Computed values

When Ni_1 on Ag(111) is calculated with RPBE (remark: the same calculation in r2SCAN+rVV10 missed its lab check on barriers), the lowest hopping diffusion barrier is 0.053 eV.
We ran RPBE//r2SCAN+rVV10 on Si(111) bearing one Cl per top Si atom, following adsorption of 10.4 Cl per nm² (surface unit cell of 1.15 nm²) (remark: a rebuilt layer, which a real surface needn't reach; r2SCAN+rVV10 missed its lab check on level shifts) and found that its ΔE_vac vs. the unmodified surface (referenced to the potential deep in the slab) is 0.20 eV.
When an ordered monolayer of the phosphonic acid C12H11O3P (R-PO(OH)2 → RPO3H* + ½ H2, R = biphenyl-4-yl) on unmodified copper (111) (surface density 3.64 molecules per nm², 1 in each cell) is calculated with optB88-vdW on rev-vdW-DF2 geometries (remark: not checked against measurements; noisy by about 0.05 eV), the bare-substrate work function is 5.08 eV.
When the reaction O-H* + GaMe3 → O-GaMe2* + CH4 (GaMe3 = trimethylgallium) on amorphous SiO2 with 4.1 OH per nm² (1.45 nm² cell) is calculated with r2SCAN+rVV10 (remark: one patch of a glass that a learned potential made; the slab has a lower form), the Ga-O distance of the bond formed in the reaction, in the product geometry is 1.97 Å.